| Formula | Space group | System | Method | Remark | Result |
|---|---|---|---|---|---|
| RaCuB₂O₅ | C2, no. 5 | - | TASK | - | largest atomic spin magnetic moment 0.658 μ_B |
| strontium zinc chloride SrZnCl₄ | I4₁/a, no. 88 | - | PBEsol | - | atomic volume 24.5 Å³/atom |
| Ba₄SSe₃ | R-3m, no. 166 | neutral Se vacancy (V_Se) (site 2 of 2), 32-atom supercell | r2SCAN | doubtful: the moment doesn't fit the electron count, so bands are partly filled on this k-mesh | total spin magnetic moment of the cell 0.864 μ_B; largest atomic spin magnetic moment 0.021 μ_B |
| CsRbH₂Br₄ | I422, no. 97 | - | PBEsol | - | me* 0.35 mₑ |
| rubidium sodium phosphide Rb₂NaP | P6₃/mmc, no. 194 | - | BLYP | - | bulk modulus K 13 GPa |
| La₂Ru₂Ir₂AsP₃ | C2, no. 5 | - | HISS | - | theoretical energy band gap 0.00 eV |
| LaCu2O4 | I41/a | neutral La vacancy, 28-atom cell, from the pure elements | HSE06 | doubtful: it includes the strain energy of another functional's geometry | E_form 11.93 eV |
| barium strontium niobium oxide Ba₃Sr₂Nb₄O₁₅ | P3m1, no. 156 | - | N12 | - | theoretical energy band gap 2.80 eV |
| Mg₄Hg₄SeSTe₆ | Cm, no. 8 | - | PBEsol | - | atomic volume 31.9 Å³/atom |
| WNi₂ intermetallic | Immm, no. 71 | neutral W vacancy (V_W), 27-atom supercell | GAM | - | near-Fermi-level density of states (DOS, window half-width ≈ 0.4 eV) 0.717 states/eV per atom |
| potassium lead fluoride K₄PbF₆ | R-3c, no. 167 | neutral interstitial Cu atom (Cuᵢ), 44-atom supercell | PBEsol | - | maximum atomic displacement in the host lattice 3.213 Å |
| MgZn2S3 | Imm2 | (010) surface, 5.8 Å film | PBEsol | - | surface energy γ 0.55 J/m² |